Computed values

compound & symmetry & system & functional & electron affinity [eV] \\
\hline
SrSiO3 & P-1 & (001) surface, ending in 2 O over O, from the bulk band edges & r2SCAN & 0.82 \\
Tl2Cu2Hf3Se8 & C2/m & (20-1) surface, ending in Tl over Se, from the bulk band edges & HSE06 & 3.54 \\